DFT results

Q: What does r2SCAN+rVV10 give for Sb3TeS6 (P2_1/m) (remark: has imaginary modes)?
A: The most imaginary phonon frequency is -118 cm-1 and the highest phonon frequency is 354 cm-1.

Q: What does r2SCAN+U give for CaV(PO4)2 (C2/m) (remark: has imaginary modes)?
A: The most imaginary phonon frequency is -63 cm-1, the highest phonon frequency is 1208 cm-1 and the highest longitudinal phonon frequency at gamma is 1207 cm-1.

Q: What does DFT-r2SCAN give for skutterudite BaFe4Sb12 (remark: has imaginary modes)?
A: The most imaginary phonon frequency is -31 cm-1 and the highest phonon frequency is 253 cm-1.

Task: estimate the DFT-r2SCAN result for CsNbN2 (Fd-3m) (remark: has imaginary modes).
Answer: most imaginary phonon frequency -103 cm-1 and highest phonon frequency 1078 cm-1

Task: estimate the r2SCAN+rVV10 result for PuO2(SeO3) (P2_1/m) (remark: has imaginary modes).
Answer: most imaginary phonon frequency -54 cm-1, highest phonon frequency 1006 cm-1 and highest longitudinal phonon frequency at gamma 1006 cm-1

Q: What does r2SCAN+U give for ZnNi2TeO6 (Pnnm) (remark: has imaginary modes)?
A: The most imaginary phonon frequency is -131 cm-1, the highest phonon frequency is 871 cm-1 and the highest longitudinal phonon frequency at gamma is 871 cm-1.

Task: estimate the DFT-r2SCAN result for Bi6VO12 (R-3) (remark: has imaginary modes).
Answer: most imaginary phonon frequency -155 cm-1

Q: What does DFT-r2SCAN give for Li3Nb4O12 (P1) (remark: has imaginary modes)?
A: The most imaginary phonon frequency is -29 cm-1.

Task: estimate the r2SCAN+rVV10 result for BaBiBSe4 (P21/m) (remark: has imaginary modes).
Answer: most imaginary phonon frequency -59 cm-1, highest phonon frequency 585 cm-1 and highest longitudinal phonon frequency at gamma 585 cm-1

Task: estimate the DFT-r2SCAN result for Ba3Gd4O9 (R32) (remark: has imaginary modes).
Answer: most imaginary phonon frequency -24 cm-1 and highest phonon frequency 644 cm-1

Q: What does r2SCAN+U give for MnRhAsO6 (P-31c) (remark: has imaginary modes)?
A: The most imaginary phonon frequency is -115 cm-1.

Q: What does DFT-r2SCAN give for NaSmTiO4 (P4/nmm) (remark: has imaginary modes)?
A: The most imaginary phonon frequency is -89 cm-1, the highest phonon frequency is 908 cm-1 and the highest longitudinal phonon frequency at gamma is 908 cm-1.

Task: estimate the DFT-r2SCAN result for Ti4SnO10 (P-1) (remark: has imaginary modes).
Answer: most imaginary phonon frequency -97 cm-1, highest phonon frequency 810 cm-1 and highest longitudinal phonon frequency at gamma 808 cm-1

Q: What does DFT-r2SCAN give for AgVO2F2 (P2_1/m) (remark: has imaginary modes)?
A: The most imaginary phonon frequency is -102 cm-1 and the highest phonon frequency is 1022 cm-1.

Task: estimate the DFT-r2SCAN result for Fe3Al (Fm-3m) (remark: has imaginary modes).
Answer: most imaginary phonon frequency -51 cm-1 and highest phonon frequency 367 cm-1

Task: estimate the DFT-r2SCAN result for Ag2CdSiO4 (I-4) (remark: has imaginary modes).
Answer: most imaginary phonon frequency -91 cm-1

Task: estimate the DFT-r2SCAN result for BaBiO3 (Imma) (remark: has imaginary modes).
Answer: most imaginary phonon frequency -446 cm-1

Task: estimate the DFT-r2SCAN result for Sr5Nb5O17 (Pnnm) (remark: has imaginary modes).
Answer: most imaginary phonon frequency -40 cm-1

Task: estimate the r2SCAN+U result for Bi2MnTiO6 (Pm) (remark: has imaginary modes).
Answer: most imaginary phonon frequency -83 cm-1, highest phonon frequency 814 cm-1 and highest longitudinal phonon frequency at gamma 793 cm-1

Q: What does DFT-r2SCAN give for CaSi6N8 (Imm2) (remark: has imaginary modes)?
A: The most imaginary phonon frequency is -45 cm-1, the highest phonon frequency is 1164 cm-1 and the highest longitudinal phonon frequency at gamma is 1164 cm-1.

Task: estimate the r2SCAN+rVV10 result for Sr5CaSb4 (C2/m) (remark: has imaginary modes).
Answer: most imaginary phonon frequency -40 cm-1

Q: What does DFT-r2SCAN give for glaserite-type K3TmV2O8 (remark: has imaginary modes)?
A: The most imaginary phonon frequency is -48 cm-1, the highest phonon frequency is 1012 cm-1 and the highest longitudinal phonon frequency at gamma is 1012 cm-1.

Q: What does DFT-r2SCAN give for Ca3SiO4Br2 (P-1) (remark: has imaginary modes)?
A: The most imaginary phonon frequency is -20 cm-1, the highest phonon frequency is 977 cm-1 and the highest longitudinal phonon frequency at gamma is 977 cm-1.

Task: estimate the r2SCAN+U result for In3MoO7 (P2_1) (remark: has imaginary modes).
Answer: most imaginary phonon frequency -65 cm-1, highest phonon frequency 902 cm-1 and highest longitudinal phonon frequency at gamma 902 cm-1